Computed values

r2SCAN predicts that BiSi2Sr5 (I4/mcm, #140) has a volume of 34 Å³/atom.
r²SCAN+U predicts that C6FeKLi3O12 (C2/c, #15) has a computed band gap of 2.1 eV.
r²SCAN+rVV10 predicts that AgBr4CsMg (P21/m, #11) has a nearest neighbours (Mg–Br) of 2.46 Å, a nearest neighbours (Ag–Br) of 2.67 Å and a nearest neighbours (Cs–Br) of 3.48 Å.
r2SCAN gives Ag4Cu6F19 (I23, #197) a gap slope with pressure of -13.6 meV/GPa, a computed gap slope with log volume of 0.76 eV, a computed least direct gap slope with log volume of 0.59 eV, a log moment slope with log volume of -0.05 and a hydrostatic bulk modulus of 55.6 GPa.
r²SCAN+SOC predicts that ordered Cs0.5Rb0.5ZnAs (P-3m1, #164) has a valence spin splitting of 0.00 meV, a valence spin splitting coefficient α of 0.00 eV Å, a conduction spin splitting of 0.00 meV and a conduction spin splitting coefficient α of 0.00 eV Å.
r2SCAN gives Co2PtRh (I4/mmm, #139) a net moment of 1.4 μB/atom.
r²SCAN+rVV10 gives CuMnIn2Se4 (I-42m) a volume of 26 Å³/atom.
r²SCAN+rVV10 predicts that GeTaS3 (Pnma) has a quadrupole coupling size (Ta) of 814 MHz and a highest NQR line (Ta) of 162 MHz.
r²SCAN+rVV10 predicts that AgSb2TeS3 (R-3m) has an absorption of a small sphere in water (400 to 700 nm) of 6.3 μm²/μm³ and an absorption of a small sphere in water (700 to 1350 nm) of 2.1 μm²/μm³.
r2SCAN predicts that BaLaBiCuO5 (P4mm) has a gap slope with pressure of 1.0 meV/GPa, a computed gap slope with log volume of -0.10 eV, a computed least direct gap slope with log volume of -0.11 eV, a log moment slope with log volume of -0.03 and a hydrostatic bulk modulus of 97.0 GPa.
r2SCAN gives C2Sb3Sc6 (I4/mmm, #139) a band centre from the Fermi level (filled shells, Sb 5p) of -3.17 eV.
r2SCAN gives As3Ca2Ni4Zn (P-4m2, #115) a reflectance (450 nm) of 43 %, a reflectance (550 nm) of 53 %, a reflectance (633 nm) of 56 % and a reflectance (650 nm) of 56 %.